Calculated properties

We ran r2SCAN on quartz-type AsGaO₄ and found that its crystal density is 4.20 g/cm³, its energy relative to competing phases is -60 meV per atom and its E_coh is 4.50 eV/atom. Experiment gives it a density of 4.2 g/cm³ (hexagonal).

When Ga₈Ir₄Mg₃ [Pm3̄m] is calculated with r2SCAN, the crystal density is 10.07 g/cm³, the E_coh is 4.13 eV/atom and the DOS(EF) is 0.362 per eV per atom.

When La₂O₄Pr₂Se₃ [Amm2] is calculated with HSE06, the cell volume per atom is 20.8 Å³ per atom.

When 4H-SiC, doped with 10^20.7 cm⁻³ Al, grown at 1900 °C with anion share 0.8 is calculated with VASP (PBEsol), the log10 of the hole concentration in cm⁻³ is 20.70, the acceptor ionization energy is 0.160 eV, the log₁₀(compensating charge density/cm⁻³) is 17.93 and the supersaturation in energy terms is 0.264 eV.